- Na2In2SiS6 (Cc): r2SCAN+rVV10 density 3.05 g/cm³, energy above competing phases 1 meV/atom, cohesive energy 3.82 eV/atom; vs expt.: density = 3.065 g/cm³ (monoclinic, single crystal, calculated from cell, X-ray)
- α-Ta2C (P-3m1): PBEsol density 15.21 g/cm³, energy above competing phases -92 meV/atom, states at Fermi level 0.22 per eV per atom; vs expt.: density = 15.1 g/cm³ (298 K)